Computed values

- 4H-SiC (P63mc), S on C's site, 4H polytype, charge +1, spin 1/2, on the hexagonal site of C, about Cs symmetry, nucleus: Si with 4 C at 1.88 to 1.90 Å, 2.72 Å from the atom with the most spin: r2SCAN on HSE06 geometries net spin on the atom (in its Voronoi cell) 0.058 electrons
- baddeleyite-type hafnia, complex formed by a Sc substitutional on Hf and a Sn substitutional on Hf, charge 0, spin 1/2, about C1 symmetry, nucleus: Hf with 7 O at 2.03 to 2.21 Å, 2.14 Å from the atom with the most spin: r2SCAN on HSE06 geometries net spin on the atom (in its Voronoi cell) -0.014 electrons
- ordered Hf₀.₅Zr₀.₅O₂ (Pc), Ag substitutional on Hf, polar orthorhombic phase, Hf and Zr in alternate (001) planes, charge -2, spin 1/2, about C1 symmetry, nucleus: Ag with 5 O at 2.10 to 2.43 Å, part of the defect and with the most spin: PBEsol on HSE06 geometries net spin on the atom (in its Voronoi cell) 0.442 electrons
- monoclinic zirconium dioxide (P2₁/c), complex formed by a Sc substitutional on Zr and a H interstitial defect, charge -1, spin 1/2, about C1 symmetry, nucleus: Zr with 7 O at 2.04 to 2.29 Å, 3.39 Å from the atom with the most spin: PBEsol on HSE06 geometries (remark: this charge is never the stable one) net spin on the atom (in its Voronoi cell) 0.059 electrons
- germanium, complex formed by a substitutional N atom and a substitutional Si atom, at the measured lattice, charge 0, spin 1/2, about Cs symmetry, nucleus: Ge with 4 Ge at 2.44 to 2.45 Å, 2.44 Å from the atom with the most spin: r2SCAN on HSE06 geometries net spin on the atom (in its Voronoi cell) 0.037 electrons
- silicon, complex formed by a substitutional Au atom and a substitutional Te atom, charge 0, spin 1/2, about Cs symmetry, nucleus: Si with 3 Si at 2.32 Å and 1 Au at 2.35 Å, 2.35 Å from the atom with the most spin: r2SCAN on HSE06 geometries net spin on the atom (in its Voronoi cell) 0.008 electrons
- gallium(III) arsenide, complex formed by an As-on-Ga antisite and a Ga-on-As antisite, charge +1, spin 1/2, about Cs symmetry, nucleus: Ga with 4 As at 2.45 to 2.47 Å, 6.17 Å from the atom with the most spin, mean of 2 alike: DD-PBE0 on HSE06 geometries (remark: probably depends on the cell's size; sensitive to the k-mesh) net spin on the atom (in its Voronoi cell) 0.018 electrons
- indium(III) phosphide, complex formed by a C substitutional on P and a P-on-In antisite, charge 0, spin 1/2, about Cs symmetry, nucleus: P with 4 In at 2.56 to 2.57 Å, 4.33 Å from the atom with the most spin: DD-PBE0 on HSE06 geometries net spin on the atom (in its Voronoi cell) 0.029 electrons